DFT-r2SCAN predicts that V4GeC2P (P-6m2) has an average Bader charge of V of 1.33 e, an average Bader charge of Ge of -0.77 e, an average Bader charge of C of -1.75 e and an average Bader charge of P of -1.07 e.
DFT-r2SCAN predicts that CaMg3Pd (Cmmm) has an average Bader charge of Ca of 1.30 e, an average Bader charge of Mg of 0.75 e and an average Bader charge of Pd of -3.55 e.
DFT-r2SCAN predicts that La6Pd2In (Immm) has an average Bader charge of La of 0.87 e, an average Bader charge of Pd of -1.73 e and an average Bader charge of In of -1.77 e.
DFT-r2SCAN predicts that SrCa3Ru2O8 (Iba2) has an average Bader charge of Sr of 1.58 e, an average Bader charge of Ca of 1.59 e, an average Bader charge of Ru of 1.82 e and an average Bader charge of O of -1.25 e.
DFT-r2SCAN gives Nb2CuZn (P4/mmm) an average Bader charge of Nb of 0.65 e, an average Bader charge of Cu of -0.74 e and an average Bader charge of Zn of -0.55 e.
DFT-r2SCAN predicts that Hf3TaSb (C2/m) has an average Bader charge of Hf of 0.65 e, an average Bader charge of Ta of -0.57 e and an average Bader charge of Sb of -1.39 e.
DFT-r2SCAN predicts that Nb6CS2 (P21/c) has an average Bader charge of Nb of 0.84 e, an average Bader charge of C of -1.82 e and an average Bader charge of S of -1.62 e.
DFT-r2SCAN predicts that MoNiSi (P21/m) has an average Bader charge of Mo of 0.56 e, an average Bader charge of Ni of -0.46 e and an average Bader charge of Si of -0.11 e.
r2SCAN+rVV10 predicts that Cs8H3Br4Cl (R-3m) has an average Bader charge of Cs of 0.81 e, an average Bader charge of H of -0.77 e, an average Bader charge of Br of -0.83 e and an average Bader charge of Cl of -0.85 e.
DFT-r2SCAN predicts that NbFe2B4 (Immm) has an average Bader charge of Nb of 1.49 e, an average Bader charge of Fe of 0.53 e and an average Bader charge of B of -0.64 e.
DFT-r2SCAN predicts that Sr2AuO3 (Immm) has an average Bader charge of Sr of 1.58 e, an average Bader charge of Au of 0.61 e and an average Bader charge of O of -1.26 e.
DFT-r2SCAN predicts that Bi25O38 (P1) has an average Bader charge of Bi of 1.87 e and an average Bader charge of O of -1.23 e.
r2SCAN+rVV10 gives C24H28Co2 (P-1) an average Bader charge of Co of 0.72 e, an average Bader charge of C of -0.10 e and an average Bader charge of H of 0.03 e.
DFT-r2SCAN predicts that TiVCAs (P-3m1) has an average Bader charge of Ti of 1.58 e, an average Bader charge of V of 1.36 e, an average Bader charge of C of -1.89 e and an average Bader charge of As of -1.06 e.
r2SCAN+rVV10 predicts that Ba3Al2Bi4 (C2/c) has an average Bader charge of Ba of 1.31 e, an average Bader charge of Al of 1.34 e and an average Bader charge of Bi of -1.65 e.
r2SCAN+rVV10 predicts that CaBi2 (I41/amd) has an average Bader charge of Ca of 1.37 e and an average Bader charge of Bi of -0.68 e.